VPtS2Se2 (space group Pm); rev-vdW-DF2; mean distance between the vanadium site and the 6 closest atoms: 2.449 Å
CrTa4VB6 (space group P2/m, No. 10); r²SCAN; mean distance between the vanadium site and the 6 closest atoms: 2.162 Å
VO2 (space group C2/m, No. 12); r²SCAN; mean distance between the vanadium site and the 6 closest atoms: 1.924 Å
NiV2S4 (space group C2/m); PBEsol; mean distance between the vanadium site and the 6 closest atoms: 2.354 Å
VSn2S4Se2 (space group C2/m, No. 12); rVV10; mean distance between the vanadium site and the 6 closest atoms: 2.492 Å
Li3VO4 (space group C2/m, No. 12); PBEsol; mean distance between the vanadium site and the 6 closest atoms: 1.887 Å